DFT results

LDA gives the (11-20) surface of BaMgCu2 in R-3m (9.0 Å film) a DOS within ~0.2 eV of E_F of 0.591 states/eV per atom.

HSE06 predicts that the (100) tetragonal Hf2RuGe2 surface in P4/mbm (9.6 Å thick layer) has a DOS within ~0.2 eV of E_F of 0.485 states/eV per atom.

rMS-RPBEl gives the (100) tetragonal YCu4As2 surface in P42/mnm (7.3 Å thick layer) a DOS within ~0.2 eV of E_F of 0.360 states/eV per atom.

AM05 gives the (11-20) hexagonal La2CuZnSi2 surface in P-6m2 (6.2 Å thick layer) a DOS within ~0.2 eV of E_F of 0.771 states/eV per atom.

HSE06 predicts that the (110) surface of Sr2MgZn in P4/mmm (8.2 Å film) (remark: doubtful) has a DOS within ~0.2 eV of E_F of 0.832 states/eV per atom.

r2SCAN gives tetragonal YTi2Al4 in I4/mmm a DOS within ~0.2 eV of E_F of 0.894 states/eV per atom.

HSE06 predicts that tetragonal IrCu8 in I4/mmm has a DOS within ~0.2 eV of E_F of 0.269 states/eV per atom.

r2SCAN+D3(BJ) predicts that tetragonal Au3InSb2 in I4/mmm has a DOS within ~0.2 eV of E_F of 0.389 states/eV per atom.

PBEsol gives monoclinic Hf2CoNi6 in C2/m a DOS within ~0.2 eV of E_F of 1.027 states/eV per atom, a near-E_F spin polarization of -9.86 %, a G_Hill of 90.11 GPa, an E_VRH of 236.7 GPa, a largest atomic spin magnetic moment of 0.284 μB and a ν_VRH of 0.314.

r2SCAN-L predicts that the (001) monoclinic Pt2Pd8Sn surface in C2/m (11.9 Å thick layer) has a DOS within ~0.2 eV of E_F of 1.399 states/eV per atom.

HSE12 predicts that the (11-20) surface of HfTiInN in P-3m1 (7.9 Å film) (remark: doubtful) has a DOS within ~0.2 eV of E_F of 0.344 states/eV per atom.

HSE12s predicts that the (110) tetragonal CrCuAl surface in P4/nmm (8.3 Å thick layer) has a DOS within ~0.2 eV of E_F of 0.418 states/eV per atom.